Simulation summary

Formula & Symmetry & Method & Effective mass of holes in the a–b plane [m_0] & Hole effective mass along the c axis [m_0] \\
\hline
Sr2CaBiP & P4/mmm & r2SCAN+rVV10 & 0.38 & 0.20 \\